According to HSEsol, a (110)-oriented Fe4NiPt3 surface in No. 123 (film 3.8 angstroms in thickness) has a computed band gap of 0.00 eV. According to DFT (PBEsol), iodine on the bromine site (I_{Br}) (site 2 of 3) in a sheet of AlAuBr3Cl (1 out of 18) (remark: doubtful) has an electron affinity of 3.44 eV.